First-principles data

When interstitial Mn in rutile GeO2 (space group P42/mnm) is calculated with DD-RSH-CAM (remark: a lower state may be missing; this method missed its lab check on levels), the emission width at 300 K (hole capture at charge +2) is 0.86 eV.

We ran r²SCAN+rVV10 on a lone F ad-atom on Ag(110) and found that its distance to the nearest Ag atom (at its lowest site) is 2.27 Å, its height above the clean surface's outermost atom (at its lowest site) is 1.03 Å, its Bader charge (at its lowest site) is -0.74 e and its magnitude of its Hirshfeld spin moment (at its lowest site) is 0.00 μB.